Computed values

With r2SCAN meta-GGA, we obtain for lithium thallium molybdenum oxide (LiTl3Mo2O8) (P6_3mc, No. 186) an electron band mass of 5.00 m_0.

Calculations on LiNbSiO5 (C2/c) with r2SCAN meta-GGA yield an electron band mass of 1.40 m_0.